Computed values

| compound | space group | case | functional | remark | substitution energy [eV] |
|---|---|---|---|---|---|
| Nb3B4 | C2/m | Al substituting for B (3-fold site), 1 in 20 | DFT (r2SCAN) | - | 3.3 |
| ZnSnAsSb | I212121 | Al substituting for Sn, 1 in 8 | hybrid DFT (HSE06) | doubtful: it includes the strain energy of another functional's geometry | -0.1 |
| Ti5Co2 | P-1 | Ta substituting for Ti (12-fold site), 1 in 20 | r²SCAN+SOC | doubtful: it includes the strain energy of another functional's geometry | 0.5 |
| gallium orthotantalate | No. 65 | N at the O position (next to 1 Ga and 2 Ta), 1 in 16 | rMS-RPBEl | doubtful: it includes the strain energy of another functional's geometry | 4.6 |
| In₅AgY | No. 123 | Cu at the Ag position, 1 in 4 | vdW-DF | doubtful: it includes the strain energy of another functional's geometry | 0.1 |
| Ga₄SrO₇ | No. 15 | Sn at the Ga position (site 1 of 2), 1 in 8 | WC | doubtful: it includes the strain energy of another functional's geometry | 2.1 |
| MnCrVTi | No. 99 | W at the Mn position, 1 in 8 | DFT (r2SCAN) | - | 0.7 |
| In₃Sc₄N₇ | No. 146 | O at the N position (site 2 of 3), 1 in 14 | SevenNet-0 (machine-learned potential) | - | -2.3 |
| Ga6AlP3As4 | Cm | Pb substituting for Ga (site 3 of 6), 1 in 18 | DFT (r2SCAN) | - | 2.2 |
| TaZr₂HfSe₈ | No. 12 | P at the Se position (site 4 of 4), 1 in 16 | r²SCAN+D3(BJ) | - | 1.9 |
| MoVSe4 | Pmma | Bi substituting for Se (next to 1 Mo and 2 V), 1 in 16 | DFT (LDA) | doubtful: it includes the strain energy of another functional's geometry | 1.7 |
| ZnSc₄S₂ | No. 11 | N at the S position, 1 in 8 | PET-MAD-S 1.6 (machine-learned potential) | - | 0.4 |
| RuMoNb₂ | No. 225 | W at the Mo position, 1 in 8 | rMS-RPBEl | doubtful: it includes the strain energy of another functional's geometry | 0.3 |
| zirconium trisulphide | No. 11 | Ag at the Zr position, 1 in 8 | rVV10 | - | 6.7 |
| CoTa₂ | No. 140 | Ge at the Co position, 1 in 8 | PET-OMat-S (machine-learned potential) | - | -0.1 |
| GaFe₄Sc | No. 216 | W at the Sc position, 1 in 4 | PET-OMat-S (machine-learned potential) | - | 1.1 |
| SnSiGe2 | P-4m2 | C substituting for Ge (next to 4 Si), 1 in 16 | PET-OMat-S (machine-learned potential) | - | 1.9 |
| BiSn₂LiSe₄ | No. 10 | Hf at the Bi position, 1 in 4 | optB88-vdW | doubtful: it includes the strain energy of another functional's geometry | -2.0 |
| Al₂InAg₃Se₆ | No. 82 | Zn at the Al position (site 3 of 3), 1 in 4 | DFT (LDA) | doubtful: it includes the strain energy of another functional's geometry | 1.4 |
| Ca3WO6 | R-3 | Ta substituting for W (site 1 of 2), 1 in 4 | hybrid DFT (HSE06) | doubtful: it includes the strain energy of another functional's geometry | 0.4 |
| Cr₃Ge | No. 223 | Cu at the Ge position, 1 in 8 | DFT (r2SCAN) | - | 1.3 |
| Cu₂Ag₃ | No. 123 | Zn at the Ag position (next to 12 Ag), 1 in 24 | DFT (r2SCAN) | doubtful | -0.1 |
| La₂MgSi₂ | No. 127 | Ca at the La position, 1 in 12 | BEEF-vdW | doubtful: it includes the strain energy of another functional's geometry | 0.7 |
| dicalcium stannate | No. 55 | Ba at the Ca position, 1 in 8 | r²SCAN+rVV10+SOC | doubtful: it includes the strain energy of another functional's geometry | 1.6 |
| HgAg₂GeTe₄ | No. 82 | Al at the Hg position, 1 in 4 | r²SCAN+D3(BJ) | - | -0.4 |
| Sn5Ge3Si4 | P3m1 | O substituting for Ge (next to 3 Ge and 1 Sn), 1 in 9 | hybrid DFT (HSE06) | doubtful: it includes the strain energy of another functional's geometry | 0.3 |
| Sc₁₀Ge₃Te₃ | No. 189 | Bi at the Sc position (next to 3 Ge, 10 Sc and 2 Te), 1 in 20 | hybrid DFT (HSE06) | - | 2.0 |
| ScSe₂ | - | Zr at the Sc position in a sheet, 1 in 12 | DFT (r2SCAN) | - | 0.7 |
| niobium tetratelluride | No. 15 | Cu at the Nb position, 1 in 6 | DFT (r2SCAN) | - | 2.6 |
| cadmium indium oxide | No. 141 | W at the Cd position, 1 in 4 | GAM | doubtful | 2.8 |
| LiN3 | R-3m | O substituting for N (1-fold site), 1 in 24 | hybrid DFT (HSE06) | doubtful: it includes the strain energy of another functional's geometry | 1.0 |
| Nb₅Ta₇ | No. 65 | Zr at the Nb position (site 3 of 3), 1 in 10 | DFT-PBEsol | - | 0.4 |